First-principles data

LAK + Boltzmann transport with a constant mean free path gives LiCaGe<sub>2</sub> in Pnma, orthorhombic (r2SCAN structure, axes b < a < c) (remark: the same calculation in r2SCAN missed its lab check; so anisotropic that a polycrystal's value can lie far from the mean) a single-band carrier concentration at 295 K from the absolute value of the mean R<sub>H</sub> of 0.822 ×10²² cm⁻³ and a Hall mobility per nanometre of carrier mean free path (T = 295 K) of 2.58 cm2/V·s.
ωB97M-V//r2SCAN+rVV10 gives the reaction O-H* + RuCp2 → O-Ru(C5H5)* + CpH (RuCp2 = bis(cyclopentadienyl)ruthenium) at a full inhibitor layer of butylphosphonic acid (bound by BuPO3H2 + OH* → PC4H10O3* + H2O; 3.4 per nm²) on a-SiO<sub>2</sub> slab with 4.1 surface OH per nm² (1.45 nm² cell) (remark: not checked against measurements; a structure isn't fully relaxed; from a constrained structure, not a true saddle; one patch of a glass that a learned potential made; the slab has a lower form) a ΔE‡ relative to the separated reactants of 6.10 eV, a ΔE‡ (from the adsorbed state) of 7.01 eV and a TS energy on the inhibited surface relative to that on the uninhibited surface, each at its best site of 5.29 eV.
r2SCAN with HSE06 band edges gives Sn on the Te site (Sn<sub>Te</sub>) in alpha-TeO<sub>2</sub> in P4<sub>1</sub>2<sub>1</sub>2, tetragonal (remark: a charge may not be stable; the host's gap may be too narrow) a trap level E<sub>t</sub> − E<sub>v</sub> (0/-) of 2.36 eV, a trap depth E<sub>c</sub> − E<sub>t</sub> (0/-) of 1.80 eV, a trap level E<sub>t</sub> − E<sub>v</sub> (-/2-) of 2.40 eV and a trap depth E<sub>c</sub> − E<sub>t</sub> (-/2-) of 1.76 eV.
harmonic transition-state theory on optB88-vdW//rev-vdW-DF2 predicts that the reaction Ti(N(CH3)2)* + H* → Ti* + HN(CH3)2* on Al-terminated Al3Ti(110) (remark: the same calculation in rev-vdW-DF2 missed its lab check on barriers) has a lg(k<sub>rev</sub>/s⁻¹) at 300 °C, site-normalised, unit coverages of 6.0.